- TaN (space group P6̄m2, #187), (112̄0) surface, 8.7 Å film: LDA (VWN) density of states within about 0.2 eV of the Fermi level 0.511 states/eV per atom
- L10 NiFe, (101) surface, 12.4 Å film: DFT-PBE density of states within about 0.2 eV of the Fermi level 0.817 states/eV per atom, spin polarisation near the Fermi level -59.00 %, largest spin moment on one atom 2.803 μB
- Pt₂Cu₃ (space group R3̄m, #166), (101̄1) surface, 6.9 Å film: DFT-PBE density of states within about 0.2 eV of the Fermi level 0.836 states/eV per atom
- ZnAl2 (space group Immm), (001) surface, 4.2 Å film: DFT-PBEsol density of states within about 0.2 eV of the Fermi level 0.443 states/eV per atom
- rock-salt HfN (space group Fm3̄m, #225), (001) surface, 9.0 Å film: DFT-PBE density of states within about 0.2 eV of the Fermi level 0.438 states/eV per atom
- MnNbC₂ (space group P6₃/mmc, #194), (101̄0) surface, 9.8 Å film: DFT-PBEsol (remark: doubtful) density of states within about 0.2 eV of the Fermi level 0.623 states/eV per atom
- WP (space group I4₁md, #109): DFT-r2SCAN density of states within about 0.2 eV of the Fermi level 0.497 states/eV per atom, mean Fermi velocity 5.056 10⁵ m/s
- TaS2 (space group R-3m), sheet, 4 layers: DFT (LDA) density of states within about 0.2 eV of the Fermi level 0.490 states/eV per atom
- PtNiSi₂ (space group Pmn2₁, #31): DFT-r2SCAN density of states within about 0.2 eV of the Fermi level 0.272 states/eV per atom
- Ni₃Sn₄ (space group C2/m, #12), (001) surface, 10.2 Å film: DFT-PBE density of states within about 0.2 eV of the Fermi level 0.622 states/eV per atom
- HfB₂, (112̄0) slab, about 8 Å thick, with Lu for the outermost Hf: DFT-r2SCAN density of states within about 0.2 eV of the Fermi level 0.308 states/eV per atom
- quaternary Heusler VFeCoAl, (110) surface, 8.0 Å film: DFT-PBEsol density of states within about 0.2 eV of the Fermi level 0.813 states/eV per atom, spin polarisation near the Fermi level 0.46 %, largest spin moment on one atom 0.609 μB